Simulation summary

a-InGaO (In:Ga = 3:1), O atom (bonded to 3 In and 1 Ga; 3.06 Å from the defect) at an O vacancy holding one H (charge -1; as H on metal; the missing O was bonded to 1 In and 2 Ga; nearest metals Ga at 1.7 Å, Ga at 1.9 Å, In at 2.0 Å, In at 3.2 Å and Ga at 3.2 Å) / LAK on r2SCAN geometries (remark: such values missed their lab check; a learned potential made the glass; it may ionize in a larger cell; metals trap two of the electrons, and in HSE06 such forms are almost never as stable as charge +1) / ¹⁷O quadrupole coupling constant (C_Q) 2.82 MHz
AlMe2Cl adsorbed on α-cristobalite SiO2(101) with 4.9 Si-H per nm², not dissociated, surface concentration 0.61E14 cm-2 / HSE06-D3//r2SCAN+rVV10 (remark: not checked against measurements) / E_ad with ½ E([AlMe2Cl]2) as the gas-phase reference -0.06 eV
amorphous phase of In-Ga-Zn-O with 4:1:1 cation stoichiometry, In atom (with a share of the trapped electrons; neighbours O at 2.11, 2.14, 2.26 and 2.35 Å; H at 2.25 Å; nearest metal In at 2.90 Å; 1.99 Å from the defect) at an O vacancy holding one H (charge -1; as H on metal; the missing O was bonded to 4 In; nearest metals In at 1.8 Å, In at 2.0 Å, In at 2.6 Å, In at 2.8 Å and In at 3.4 Å) / HSE06 ΔSCF on r2SCAN geometries (remark: not checked against measurements; a learned potential made the glass; it may ionize in a larger cell; metals trap two of the electrons, and in HSE06 such forms are almost never as stable as charge +1; without the cell's charged background, about 0.2 eV higher per unit of positive charge) / In 3d core-level binding energy shift relative to the In average in the defect-free film -0.47 eV
a-InZnO (In:Zn = 1:5), O atom (neighbours Zn at 1.96 Å (which has 4 O), Zn at 1.98 Å (4 O), Zn at 1.99 Å (4 O), In at 2.21 Å (4 O); 3.1 Å from the defect) at an O vacancy (charge +1; the missing O was bonded to 1 In and 3 Zn; nearest metals Zn at 2.0 Å, In at 2.0 Å, Zn at 2.3 Å, Zn at 2.4 Å and Zn at 3.6 Å) / r²SCAN (remark: not checked against measurements; a learned potential made the glass; this form is never the stable one in HSE06) / Fermi contact coupling A_iso of ¹⁷O -30.3 MHz / smallest-magnitude principal component of the oxygen-17 hyperfine interaction -21.6 MHz / ¹⁷O hyperfine tensor eigenvalue of second-largest magnitude -21.7 MHz / principal value of A(¹⁷O) with the largest magnitude -47.7 MHz
pre-reactive complex in the gas-phase reaction of C6H5NH2 with Si(OCH3)(OSiH3)3 to give Si(OH)(OSiH3)3 and C6H5NHCH3, singlet; second reactant: a molecular model of a methoxy group; surface modeled: silica / ωB97X-D3(BJ) / hydrogen–nitrogen distance for the bond that the reaction cleaves 1.01 angstrom / MBO of the H–N bond that breaks in the reaction 0.97 / carbon–oxygen distance for the bond that the reaction cleaves 1.42 angstrom / MBO of the C–O bond that breaks in the reaction 0.87 / H–O distance (bond formed in the reaction) 2.16 angstrom / MBO of the H–O bond that forms in the reaction 0.00
conversion of surface-bound TiCpCl3 and AlCl2 to surface-bound TiCpCl2 and AlCl3 on the aluminum-terminated (110) face of γ-phase TiAl / harmonic transition-state theory on RPBE//rev-vdW-DF2 (remark: may include the slab's own magnetism; the program warned about an electronic state; the saddle is only one stage's, and another may be higher; DFT didn't follow the whole path) / log10(k_rev/s⁻¹) at 300 °C, per site at unit coverages 6.4
splitting of chemisorbed CH3NCCH2 into adsorbed CH2CNCH2 and a hydrogen adatom on Al-terminated RuAl(100) / harmonic transition-state theory on RPBE//rev-vdW-DF2 (remark: the barrier may be too low, as DFT didn't follow the whole path) / decadic logarithm of the forward rate coefficient in s⁻¹ at 200 °C 3.7 / decadic logarithm of the forward rate coefficient in s⁻¹ at 300 °C 5.4 / decadic logarithm of the forward rate coefficient in s⁻¹ at 400 °C 6.6 / log10(k_rev/s⁻¹) at 300 °C, per site at unit coverages 7.5 / log10 of the reaction probability per incident gas molecule at 300 °C -0.2
dissociative ionization of gaseous SnH by electron impact to give Sn + H⁺ + 2 e⁻ / ωB97M-V//ωB97X-D3(BJ) (remark: not checked against measurements; an atom's spin-orbit lowering may be too small) / thermochemical threshold E_th(0 K) 16.00 eV
gas-phase reaction Al(C2H5)2(CH3O) → AlH(C2H5)2 + HCHO / PBE0-D3(BJ) (remark: the same calculation in ωB97M-V missed its lab check on main-group barriers; the saddle lies below the separated products) / activation enthalpy of an individual reaction step at 298 K 186.3 kJ/mol / activation entropy ΔS‡ at 298 K, 1 bar, one step -13 J/(mol K)
Lu-doped wurtzite GaN with Lu on 41.7% of cation sites, fully relaxed, single Ga28Lu20N48 SQS / r²SCAN (remark: not checked against measurements) / cell parameter a 3.412 angstrom / unit-cell dimension along the c axis 5.304 angstrom
180° ferroelectric domain wall lying in the (21-30) plane of wurtzite LiI, IDB* wall with one kink per 2.5 unit cells, moving by kink propagation, +3% biaxial strain in the basal plane / r2SCAN+rVV10 (remark: not checked against measurements; small changes of the gap are unreliable) / theoretical energy band gap (of a single domain, on the supercell's k-mesh) 4.79 eV / theoretical energy band gap (with the walls, on the supercell's k-mesh) 4.77 eV / valence band edge relative to the single-domain value 0.02 eV / CBM shift with respect to the single domain 0.00 eV
clean Cu(111) surface, reaction [C6H13S]* + Ru(EtCp)2 → EtCp* + [C6H13S]Ru(EtCp) (Ru(EtCp)2 = bis(ethylcyclopentadienyl)ruthenium) at a full inhibitor layer of hexanethiol (bound by HexSH → C6H13S* + ½ H2; 6.1 per nm²), less one molecule per cell,, 1.48 nm² supercell / r2SCAN+rVV10 (remark: not checked against measurements; a lower path may exist; an inhibitor lifts off the surface, over an unknown barrier; from a constrained structure, not a true saddle) / E_TS relative to the separated reactants 5.47 eV / activation energy from the adsorbed state 6.14 eV
freestanding (01-12)-oriented α-Al2O3 (corundum structure, R-3c) film 3 cation layers thick, indices based on a 4.8 × 4.8 × 13.0 Å unit cell, bare surfaces / one-shot HSE06 on r2SCAN+rVV10 orbitals and geometries (remark: this method missed its lab check; the k-mesh can miss a band edge) / ionisation energy from the bulk band edge (face with the higher vacuum level) 9.78 eV / ionisation energy from the bulk band edge (face with the lower vacuum level) 7.90 eV
W (space group Im-3m), N trapped at a vacancy, N next to 5 W, including the vacancy's formation, N taken from N2 gas / r²SCAN (remark: not checked against measurements) / E_sol (no ZPE) 2.45 eV / ZPE-corrected solution energy 2.47 eV
gas-phase dissociative ionization e⁻ + SiCl3(Me-amd) → SiCl3⁺ + Me-amd + 2 e⁻, Me-amd: N,N'-dimethylacetamidinato / B2GP-PLYP-D3(BJ)//ωB97X-D3(BJ) (remark: not checked against measurements) / thermochemical threshold E_th(0 K) 12.28 eV
polar orthorhombic (Pca21) HfO2 with Si on 6.25% of the cation sites, Hf30Si2O64 SQS (one configuration), (001) film, in-plane strain -2% biaxial, single domain, long axis labelled 1, polarization axis labelled 3 with its sense taken from the fluorite parent / r²SCAN (remark: not checked against measurements) / elastic stiffness constant C11 386 GPa / elastic stiffness constant C22 385 GPa / elastic stiffness constant C33 412 GPa / elastic stiffness constant C23 145 GPa / elastic stiffness constant C13 113 GPa / elastic stiffness constant C12 162 GPa
zinc-blende Ge0.5Si0.5 (space group F-43m, #216), B_Ge / HSE / minimum B–Si interatomic distance in charge state -1 2.10 angstrom / off-center distance of the B dopant, charge state -1 0.03 angstrom
aqueous GeH2(OH)-TeGeH3 + OH⁻ reaction (Ge–Te cleavage, GeTe cluster model), direct mechanism with no adduct intermediate, 3 additional explicit waters, etchant concentration 1 mol/L / ωB97M-V/SMD//B3LYP-D4 (remark: this method missed its lab check; the change with temperature is unreliable) / Δ‡G at 80 °C (greatest increase from the reactants or any preceding local minimum) 58.4 kJ/mol / per-bond log10 TST rate (rate in s⁻¹) for 1 M etchant at T = 80 °C 4.2
gaseous Ca(O2CH)2, name: bis(formato)calcium / ωB97M-V//ωB97X-D3(BJ) / cation relaxation energy (E_rearranged − E_neutral geometry) -1.12 eV
4H-silicon carbide, nearest-neighbor C_i–H_i pair, ground-state structure at each charge state q / HSE (remark: not checked against measurements) / lowest principal value of the force dipole tensor at defect charge q = 0 (positive when it dilates the crystal) 12.7 eV / intermediate principal elastic dipole component, charge 0 (sign convention: positive = expansive) 14.5 eV / maximum eigenvalue of the elastic dipole tensor P_ij for q = 0 (positive = expansive) 34.8 eV
bare β-Si3N4(0001), C atom (in CH3; bonded to 3 H, and to Si of the surface; one of 3 alike) of reacted GaMe3 (split into Ga (on N) and 3 × CH3 (on Si)), coverage 0.67 per nm² / PBEsol ΔSCF on r2SCAN+rVV10 geometries (remark: not checked against measurements; the surface is metastable, as it has a lower form; other products may be lower) / C 1s core-level shift relative to C bonded to 3 H and Ga in gas-phase GaMe3 -0.18 eV
formation of the CI2⁺/I⁻ ion pair in electron collisions with free CI3 molecules / r2SCAN-D4//ωB97X-D3(BJ) (remark: not checked against measurements) / thermochemical threshold E_th(0 K) 6.92 eV
magnesium–mercury neutral-atom pair in isolation, lowest electronic state found, relative to the separated-atom limit / scalar-relativistic CCSD(T) (remark: not checked against measurements) / interaction energy at a separation of 2 Å 3.206 eV / interaction energy at a separation of 2.2 Å 1.637 eV / interaction energy at a separation of 2.4 Å 0.828 eV / interaction energy at a separation of 2.6 Å 0.410 eV / interaction energy at a separation of 2.8 Å 0.195 eV / interaction energy at a separation of 3 Å 0.083 eV
bare monoclinic-phase HfO2 (-111) substrate, surface Hf atom (bonded to 6 O, and to S of the adsorbate; 1.3 Å below the adsorbate-free surface's top heavy atom) beside reacted H2S (split into SH (on Hf) and H (on O)), θ = 0.76 nm⁻² / r2SCAN ΔSCF on r2SCAN+rVV10 geometries (remark: its lab check passed, but had no case like this; its calibration, in a metal, may not carry over; other products may be lower; less sure for a transition metal in a compound) / Hf 4f7/2 core-electron binding energy (CEBE) from the adsorbate-free substrate's vacuum level on a scale anchored to one measured line 21.46 eV